First-principles data

Within r2SCAN on r2SCAN+rVV10 geometries, an isolated slab with 6 metal-atom layers built from bulk ferroelectric Pca21 HfO2 in the (010) orientation (c as the polar axis, uptake of 2 HF per surface in a 26 Å² cell) (remark: not checked against measurements; the bare film is only metastable) is found to have an E_ads per HF on the clean slab (negative if exothermic) of -2.502 eV.

Within LDA on r2SCAN+rVV10 geometries, an isolated slab with 6 metal-atom layers built from bulk ferroelectric Pca21 Hf0.5Zr0.5O2 in the (001) orientation (polar axis c, Hf and Zr in alternating planes, +1.5% biaxial strain, 1 × (OH⁻ on the positive face and H⁺ on the negative face) per 27 Å² cell) (remark: not checked against measurements; rough, as the bare film leaves this phase) is found to have a reaction energy relative to the bare film per pair of charges added to the surfaces, with uptake of H2O (negative if favorable) of -1.604 eV.

an isolated slab with 8 metal-atom layers built from bulk ferroelectric Pca21 ZrO2 in the (101) orientation (polar axis [001], adsorbed species: OH⁻ (positive face) and H⁺ (negative face), 2 each per 37 Å²) was studied in PBEsol on r2SCAN+rVV10 geometries (remark: not checked against measurements; includes the effect of the field from its faces' net charge; the bare film is only metastable; it may have no barrier to the lower form; only metastable), where its reaction energy relative to the bare film per pair of charges added to the surfaces, with uptake of H2O (negative if favorable) equals -1.974 eV.